DFT results

DFT (r2SCAN) predicts that Rh₃Nb₂Ti in Cmmm has a (ρλ)_max (worst transport axis) of 23.8 ×10⁻¹⁶ Ω m².
r2SCAN+rVV10 predicts that PtAu2Bi4 in Cmmm has a (ρλ)_max (worst transport axis) of 25.5 ×10⁻¹⁶ Ω m².
DFT (r2SCAN) gives Ni₉Sr₂Ge in Cmmm a (ρλ)_max (worst transport axis) of 18.7 ×10⁻¹⁶ Ω m² and a transport spin polarization of 14 %.
DFT (r2SCAN) gives La3Rh4Sn2 in C2/m a (ρλ)_max (worst transport axis) of 44.6 ×10⁻¹⁶ Ω m².
DFT (r2SCAN) predicts that Ni₉HfMg₂ in R-3m has a (ρλ)_max (worst transport axis) of 16.1 ×10⁻¹⁶ Ω m² and a transport spin polarization of 19 %.
DFT (r2SCAN) gives BaCoAl4 in Pmma a (ρλ)_max (worst transport axis) of 28.9 ×10⁻¹⁶ Ω m².
DFT (r2SCAN) gives Ga₃InAu in P2₁/m a (ρλ)_max (worst transport axis) of 15.1 ×10⁻¹⁶ Ω m².
DFT (r2SCAN) predicts that Co₃TiB₂ in P6/mmm has a (ρλ)_max (worst transport axis) of 27.3 ×10⁻¹⁶ Ω m².
DFT (r2SCAN) gives Co₃FeLa₂ in Cm a (ρλ)_max (worst transport axis) of 57.1 ×10⁻¹⁶ Ω m².
DFT (r2SCAN) predicts that ScYSe₂ in R-3m has a (ρλ)_max (worst transport axis) of 11.2 ×10⁻¹⁶ Ω m².
DFT (r2SCAN) predicts that TlSm in P4/mmm has a (ρλ)_max (worst transport axis) of 28.4 ×10⁻¹⁶ Ω m².
DFT (r2SCAN) predicts that Ga₃Rh₄MgY₂ in P-4m2 has a (ρλ)_max (worst transport axis) of 20.8 ×10⁻¹⁶ Ω m².
DFT (r2SCAN) predicts that Fe7Ge in I4/mmm has a (ρλ)_max (worst transport axis) of 15.7 ×10⁻¹⁶ Ω m² and a transport spin polarization of 68 %.
DFT (r2SCAN) predicts that Au₃Cu₈Hf in R3m has a (ρλ)_max (worst transport axis) of 25.5 ×10⁻¹⁶ Ω m².
DFT (r2SCAN) gives Al₉Rh₂Y in I4₁/amd a (ρλ)_max (worst transport axis) of 43.0 ×10⁻¹⁶ Ω m².
DFT (r2SCAN) gives Bi₃Fe₂ in R-3c a (ρλ)_max (worst transport axis) of 27.2 ×10⁻¹⁶ Ω m².
DFT (r2SCAN) gives Sn₄Au₂Ca₃ in C2/m a (ρλ)_max (worst transport axis) of 34.5 ×10⁻¹⁶ Ω m².
DFT (r2SCAN) gives Ga₂Au₄La₃ in C2/m a (ρλ)_max (worst transport axis) of 18.5 ×10⁻¹⁶ Ω m².
DFT (r2SCAN) gives Y2RhCu in P4/mmm a (ρλ)_max (worst transport axis) of 10.3 ×10⁻¹⁶ Ω m².
DFT (r2SCAN) gives Pd₂Y₃Si₃ in Cmcm a (ρλ)_max (worst transport axis) of 77.2 ×10⁻¹⁶ Ω m².
DFT (r2SCAN) predicts that AlCrRh₂ in P4/mmm has a (ρλ)_max (worst transport axis) of 17.3 ×10⁻¹⁶ Ω m².
DFT (r2SCAN) gives Zn₁₅Ru₂Y₂ in R-3m a (ρλ)_max (worst transport axis) of 37.6 ×10⁻¹⁶ Ω m².
DFT (r2SCAN) gives Ru₂ErGe₂ in I4/mmm a (ρλ)_max (worst transport axis) of 19.0 ×10⁻¹⁶ Ω m².
r2SCAN+rVV10 gives ZrSiTe in P4/nmm a (ρλ)_max (worst transport axis) of 128 ×10⁻¹⁶ Ω m².